DFT results

Task: estimate the optB88-vdW//r2SCAN+rVV10 result for the reaction [C5H7O2]* + HfCl4 → Cl* + [C5H7O2]HfCl3* at a full inhibitor layer of acetylacetone (enol) (bound by Hacac → C5H7O2* + ½ H2; 3.4 per nm²) on bare TiN(100) (1.78 nm² cell) (remark: not checked against measurements; an unconfirmed saddle).
Answer: energy of the transition state with respect to the separated reactants 0.64 eV and activation barrier from the adsorbed state 1.14 eV

Q: What does rev-vdW-DF2//r2SCAN+rVV10 give for the reaction SiH2(NEt2)2 → SiH(NEt2)2* + H* (SiH2(NEt2)2 = bis(diethylamino)silane) on bare W(110) surface (A = 1.13 nm² per cell) (remark: r2SCAN+rVV10 missed its lab check on barriers)?
A: The energy of the transition state with respect to the separated reactants is -3.40 eV.